Calculated properties

We ran r2SCAN meta-GGA on tetragonal La2Pt6SiB (I4mm, No. 107) and found that its absorption of a small sphere in water (400 to 700 nm) is 14 μm²/μm³ and its absorption of a small sphere in water (700 to 1350 nm) is 3.8 μm²/μm³. We ran r2SCAN meta-GGA on rhombohedral Ti3WC4 (R-3m, No. 166) and found that its absorption of a small sphere in water (400 to 700 nm) is 10 μm²/μm³ and its absorption of a small sphere in water (700 to 1350 nm) is 7.9 μm²/μm³. We ran r2SCAN meta-GGA on rhombohedral Mg2IrZn3 (R-3m, No. 166) and found that its absorption of a small sphere in water (400 to 700 nm) is 15 μm²/μm³ and its absorption of a small sphere in water (700 to 1350 nm) is 5.8 μm²/μm³. When tetragonal VCoPt2 (P4/mmm, No. 123) is calculated with r2SCAN meta-GGA, the absorption of a small sphere in water (400 to 700 nm) is 8.7 μm²/μm³ and the absorption of a small sphere in water (700 to 1350 nm) is 2.9 μm²/μm³.